First-principles data

- TiN(100) (clean surface), surface Ti atom (bonded to 5 N, and to Al of the adsorbate; 0.1 Å below the adsorbate-free surface's top heavy atom) beside the adsorbed product of the step AlMe3 → AlMe2* + Me*, coverage 0.86 per nm²: r2SCAN on r2SCAN+rVV10 geometries (remark: the program warned about the relaxation's electronic state; the product may have lower forms) Bader charge of Ti (ground state) 1.60 e, Bader charge of Ti (with the core hole, counting its charge) 1.20 e
- added Ti atom in a-Ir45Ta55, relaxed from the largest voids, mean over sites: r2SCAN meta-GGA (remark: a learned potential made the glass) Bader charge of Ti (at rest) 1.20 e, Bader volume of Ti (at rest) 10.0 Å³, magnetic moment of Ti (at rest) 0 μB, distance from Ti to its nearest atom (at rest) 2.45 Å
- clean α-Al2O3(0001) surface, Ti atom (bonded to 4 F, and to 3 O of the surface) of intact adsorbed TiF4, coverage 0.73 per nm²: r2SCAN on r2SCAN+rVV10 geometries (remark: partly dissociated, with a bond stretched by over 18%) Bader charge of Ti (ground state) 2.39 e
- added Ti atom in a-Al2O3, charge +4, mean over cells' lowest sites: r2SCAN meta-GGA (remark: a learned potential made the glass) Bader charge of Ti 2.31 e, net spin moment 0.0 μB
- added Ti atom in a-Ti38B25N37, relaxed from the largest voids, mean over sites: r2SCAN meta-GGA (remark: a learned potential made the glass) Bader charge of Ti (at the easiest hop's saddle) 1.58 e, Bader volume of Ti (at the easiest hop's saddle) 9.6 Å³, magnetic moment of Ti (at the easiest hop's saddle) 0.1 μB, distance from Ti to its nearest atom (at the easiest hop's saddle) 1.98 Å
- clean rutile TiO2(110), surface Ti atom (bonded to 5 O, and to Cl of the adsorbate; 0.9 Å below the adsorbate-free surface's top heavy atom) beside reacted MoO2Cl2 (split into ClMoO2 (on O and Ti) and Cl (on Ti)), coverage 0.87 per nm²: r2SCAN on r2SCAN+rVV10 geometries (remark: other products may be lower) Bader charge of Ti (ground state) 2.27 e
- Ta4N3 in No. 139, Ti interstitial migration, vacancy-ordered rock-salt structure: r2SCAN meta-GGA Bader charge of Ti (at the transition state) 1.40 e, magnetic moment of Ti (at the transition state) 0 μB, relaxation volume (at the transition state) 17.9 Å³, shortest Ti-N distance (at the transition state) 2.09 Å
- Nb2N in No. 162, interstitial Ti (Ti_i): r2SCAN meta-GGA Bader charge of Ti 0.48 e, magnetic moment of Ti 0 μB, relaxation volume 18.4 Å³, shortest Ti-N distance 2.22 Å, shortest Ti-Nb distance 2.30 Å
- ordered Hf0.5Zr0.5O2 in No. 7, Mg at the Hf position adjacent to Ti at the Hf position (MgHf–TiHf), polar orthorhombic phase, Hf and Zr in alternate (001) planes, charge -2, atom: Ti with 7 O at 1.80 to 2.46 Å, part of the defect: r2SCAN meta-GGA Bader charge of Ti (ground state) 2.29 e
- monoclinic HfO2 in P21/c, C on O's site next to Ti on Hf's site, charge +2, on the O site with 3 Hf at 2.04 to 2.14 Å, atom: Ti with 6 O at 1.95 to 2.32 Å and 1 C at 1.98 Å, part of the defect: r2SCAN meta-GGA Bader charge of Ti (ground state) 2.08 e
- OH-terminated amorphous Ta2O5 (4.7 OH nm⁻²), Ti atom (in C9H21O3Ti; bonded to 3 O, and to 3 O of the surface) of the adsorbed product of the step O-H* + Ti(OiPr)4 → O-Ti(OiPr)3* + iPrOH, coverage 0.79 per nm²: r2SCAN on r2SCAN+rVV10 geometries (remark: one small patch, and a learned potential made the glass; the surface is metastable, as it has a lower form; the product may have lower forms) Bader charge of Ti (ground state) 2.29 e, Bader charge of Ti (with the core hole, counting its charge) 2.08 e, adsorbate's gain of Bader electrons with the core hole (which overstates the charge transfer) 0.38